* amorphous In-Zn-O with In:Zn = 5:1, In atom (bonded to 5 O; to 6 O without the defect; 2.65 Å from the defect) at an O vacancy (charge 0; the missing O was bonded to 4 In; nearest metals In at 1.9 Å, In at 2.3 Å, In at 2.5 Å, In at 2.7 Å and Zn at 3.1 Å): HSE06 on r²SCAN geometries (remark: such values missed their lab check, which had only other elements; a learned potential made the glass; it may ionize in a larger cell) quadrupole coupling C_Q of ¹¹⁵In 289 MHz
* amorphous GeS$_2$ network, reaction S-S + HBr → S-Br + H-S of one molecule with one S-S bond, at one 2.06 Å bond picked as typical, with the attacked S bonded to 2 S, and the leaving S to 1 S and 1 Ge at an angle of 96° to the bond, in the product: r²SCAN+rVV10 (remark: a learned potential made the glass) distance from the attacked S to the leaving S 3.02 Å, distance from the attacked S to the molecule's Br 2.25 Å, distance from the molecule's Br to the transferred H 5.85 Å, distance from the leaving S to the transferred H 1.35 Å
* B1 PbS, Ni interstitial, with the pure elements as reservoirs: HSE06 (remark: a lower state may be missing; a hybrid suits this metal reservoir poorly; not checked against measurements) formation energy with Fermi level in mid gap 0.75 eV, most stable charge with Fermi level in mid gap 1 e, formation energy with Fermi level at valence band top (charge +2) 0.30 eV, formation energy with Fermi level at valence band top (charge +1) 0.35 eV, formation energy with Fermi level at valence band top (charge 0) 1.06 eV
* A-La$_2$O$_3$, complex of substitutional Zr on the La site and substitutional Al on the La site, charge 0, spin 1/2, about Cs symmetry: PBEsol on HSE06 geometries (remark: this charge is never the stable one) net spin on all the Al atoms 0.01 electrons, net spin on all the La atoms 0.24 electrons, net spin on all the O atoms 0.36 electrons, net spin on all the Zr atoms 0.39 electrons
* Ge-I, complex of the H interstitial and a substitutional Al dopant, in its lowest form at each charge: HSE06 change in formation energy at a hydrostatic volume change of -1.5% (charge 0) 83 meV, change in formation energy at a hydrostatic volume change of +1.5% (charge 0) -83 meV, change in formation energy at +2% biaxial strain in the (001) plane in the most favourable orientation (charge 0) -152 meV, change in formation energy at -1% strain under uniaxial stress along [110] in the most favourable orientation (charge 0) 29 meV, change in formation energy at +1% strain under uniaxial stress along [110] in the most favourable orientation (charge 0) -46 meV
* Co [Fm-3m], (11 -1 1) surface, unreconstructed, vicinal to (100): r²SCAN+rVV10 on rescaled PBEsol geometries (remark: not checked against measurements) surface energy 2.92 J/m²
* the reaction Rh(CH2CHCH2)(CO)2* → Rh(CO)2* + CH2CHCH2* on Si-terminated MnP-type RhSi(011) (axes b < a < c) precovered with 12.6 Si per nm², 1.58 nm² cell: harmonic transition-state theory on rev-vdW-DF2 (remark: this method missed its lab check on clean surfaces' barriers; an adsorbed state may be short-lived; the search may have missed a lower arrangement of the layer; may be too fast, as any rise to the separated fragments isn't counted) log10 of the forward rate constant in s⁻¹ (200 °C) 11.0, log10 of the forward rate constant in s⁻¹ (300 °C) 11.6, log10 of the forward rate constant in s⁻¹ (400 °C) 12.0
* gaseous Al(vinyl)Cl2, name: dichloro(vinyl)aluminium: binary-encounter-Bethe (BEB) theory on G0W0 levels//ωB97X-D3(BJ) (remark: this method missed its lab check) peak total electron-impact ionization cross section 14.5 Å²
* acid hydrolysis of the Si–O bond in the SiO$_2$ cluster model Si(OSiH$_3$)$_2$F-OSiH$_3$ by aqueous H$_3$O⁺, 3 further explicit waters, etchant at 1 mol/L, associative path: ωB97M-V/C-PCM//B3LYP-D4 (remark: this method missed its lab check; probably too high, as the hydronium must stay beside the bond) log10 of the Eyring rate per bond in s⁻¹ (25 °C, 1 mol/L of etchant) -5.9
* O-doped Si$_3$Ge (P-4m2, 2.08% of Si sites substituted, 7.5×10²⁰ cm⁻³), ordered alloy, periodic array of neutral dopants, site beside 2 Si and 2 Ge, at the undoped r2SCAN lattice, site symmetry mm2, no spin-orbit coupling: HSE06 on r²SCAN geometries (remark: not checked against measurements; one dopant per cell can't show mixed charge states) number of free carriers per dopant in the host's bands 0.00
* the gas-phase protolysis Ta(CH3)3Cl2 + CH3SH → Ta(CH3S)(CH3)2Cl2 + CH4: transition-state theory with Eckart tunneling on PW6B95-D3(BJ)//ωB97X-D3(BJ) (remark: the same calculation in ωB97M-V missed its lab check on rates) log10 of the rate constant in cm³ molecule⁻¹ s⁻¹ (100 °C, high-pressure limit) -23.2, log10 of the rate constant in cm³ molecule⁻¹ s⁻¹ (200 °C, high-pressure limit) -21.6, log10 of the rate constant in cm³ molecule⁻¹ s⁻¹ (300 °C, high-pressure limit) -20.4, log10 of the rate constant in cm³ molecule⁻¹ s⁻¹ (400 °C, high-pressure limit) -19.6
* Q³ α-cristobalite SiO$_2$(101) surface (4.9 SiOH nm⁻²), band of the Ta-O stretch of OH bonded to Ta (the lower in wavenumber of 2 such; one mode per cell) at the reacting site before the step Ta-O-H* + HfCl4 → Ta-O-HfCl3* + HCl (earlier: TaCl5 binds at O-H and loses Cl as HCl, then H2O replaces the grafted group's Cl with OH, releasing HCl (four times)), 1.6 nm² cell: PBEsol mean length of the stretching bonds 2.002 Å
* amorphous HfO2 between Ti3AlC(001) electrodes, O atom (bonded to 3 Hf at 2.03 to 2.27 Å and 1 La at 2.28 Å; bonded to the added La; 3.4 Å into the amorphous HfO2 from the electrode's outer plane) at La on Hf's site (2.7 Å into the amorphous HfO2 from the electrode's outer plane) in a stack: PBEsol ΔSCF on r²SCAN geometries (remark: atoms' shifts narrowly missed their lab check; one small model of the interface; the stack's own moments are left out) core-level O 1s binding-energy shift (relative to the same atom without the defect) -0.22 eV, initial-state part of the O 1s shift (relative to the same atom without the defect) -0.34 eV, final-state (screening) part of the O 1s shift (relative to the same atom without the defect) 0.12 eV
* Ag_2/1T-SnS$_2$ (monolayer), lowest form found, unreacted with the surface: rev-vdW-DF2 (remark: the same calculation in r2SCAN+rVV10 missed its lab check) binding energy per atom against isolated adatoms (positive if bound) -0.18 eV, energy to detach one atom as an isolated adatom -0.36 eV, energy per atom relative to the bulk metal 1.24 eV, binding energy per atom against free atoms (positive if bound) 1.53 eV
* amorphous In-Ga oxide (In:Ga = 1:5), O atom (bonded to 1 In and 2 Ga; to 2 Ga without the defect; 3.09 Å from the defect) at interstitial H (charge -1; as a hydroxyl; nearest metals Ga at 2.4 Å, In at 2.6 Å, Ga at 2.6 Å, Ga at 2.9 Å and In at 3.2 Å): HSE06 on r²SCAN geometries (remark: such values missed their lab check; a learned potential made the glass; metals trap two of the electrons, and in HSE06 such forms are almost never as stable as charge +1; includes a lasting rearrangement of the glass) quadrupole coupling C_Q of ¹⁷O 5.47 MHz
* amorphous Ga-Zn-O with Ga:Zn = 1:1, O atom (bonded to 4 Zn; 3.11 Å from the defect) at an O vacancy holding one H (charge +1; as H on metal; the missing O was bonded to 2 Ga and 2 Zn; nearest metals Ga at 1.8 Å, Ga at 2.1 Å, Zn at 2.4 Å, Zn at 2.4 Å and Zn at 3.5 Å): HSE06 on r²SCAN geometries (remark: such values missed their lab check; a learned potential made the glass) quadrupole coupling C_Q of ¹⁷O -1.20 MHz
* ZrO$_2$, tetragonal, S.G. P42/nmc, cation sites 6.25% Sr and 12.5% Ta, stress-free, one quasi-random Zr26Ta4Sr2O64 cell: r²SCAN+rVV10 (remark: this method missed its lab check; the tetragonal cell is distorted, and is tetragonal only on average) energy relative to the polar Pca21 phase 8.9 meV per formula unit
* hydrogen interstitial near the heterointerface of an amorphous La$_2$O$_3$ film on amorphous SiO$_2$, 1.8 Å into the amorphous La2O3 from interface 2, bonded to 1 O at charge +1, bonded to 3 La at charge -1: HSE06 (remark: one site in one model; a metastable level; includes a wider rearrangement of the stack; the H stays a proton, with its electrons on the stack's own atoms; not converged with the cell's size; this method missed its lab check; includes rebonding) vertical level above valence band of amorphous La2O3 (charge 0 to +1) 2.68 eV, relaxation energy after the vertical transition (charge 0 to +1) 1.40 eV, mass-weighted displacement ΔQ between the charge states (+1/0) 21.9 amu^½ Å
* amorphous In-Ga-Zn oxide (In:Ga:Zn = 1:1:2), In atom (bonded to 6 O; 3.05 Å from the defect) at interstitial H (charge -1; as a hydroxyl; nearest metals Zn at 2.2 Å, In at 2.4 Å, Zn at 2.4 Å, Zn at 2.7 Å and Zn at 3.0 Å): r2SCAN (remark: not checked against measurements; a learned potential made the glass; it may ionize in a larger cell; metals trap two of the electrons, and in HSE06 such forms are almost never as stable as charge +1; without the cell's charged background, about 0.2 eV higher per unit of positive charge; with the core hole its sign may differ) initial-state In 1s binding-energy shift (relative to its element's mean in the defect-free film) -0.44 eV, initial-state In 1s binding-energy shift (relative to the same atom without the defect) -0.13 eV
* Ru [P63/mmc], Al-Ti pair (Al on Ru's site and Ti on Ru's site), 96-site supercell, 5.05 Å apart, on lattice sites 5.06 Å apart, sharing 1 host neighbour: r2SCAN change in the relaxation volume on pairing -0.1 Å³, largest displacement of a host atom 0.03 Å, Bader charge of Al 2.00 e, shortest Al-Ru distance 2.65 Å, displacement of Al off the lattice site 0.00 Å, Bader charge of Ti 1.43 e
* second activated complex formed as HCl splits the gallium–phosphorus bond of GaCl$_2$(H$_2$O)-PH$_2$ (a cluster mimicking GaP) in aqueous solution, 3 further explicit waters, etchant at 1 mol/L, its parts already together, a path on which the metal first binds the new group; at this point: Ga-Cl forms: ωB97M-V/SMD//B3LYP-D4 (remark: the vibrations don't confirm a saddle) Ga-Cl Wiberg bond order (forming bond) 0.37
* 4L MoS$_2$ (AbA/CaC/AbA/BaB), sites lettered from the bottom, anions in capitals: optB86b-vdW (remark: not checked against measurements; this method probably binds layers somewhat too strongly) interlayer binding energy (per interface) 25.25 meV/Å²
* gas-phase ion-pair formation e⁻ + GaMe2(SiCl3) → GaMe2⁺ + SiCl3⁻ + e⁻: CCSD(T)//ωB97X-D3(BJ) (remark: not checked against measurements) thermochemical threshold energy at 0 K 6.22 eV
* reaction Rh(CH2CHCHCH2)(Cp)* → Rh(CH2CHCHCH2)* + (Cp)* on Rh(111) precovered with 1.9 (Cp) per nm², 1.57 nm² cell: harmonic transition-state theory on rev-vdW-DF2 (remark: this method missed its lab check on clean surfaces' barriers; no saddle, as the path falls straight to the products; may be too fast, as any rise to the separated fragments isn't counted) log10 of the reaction probability per collision from the gas (300 °C, if the layer doesn't block it) 0.0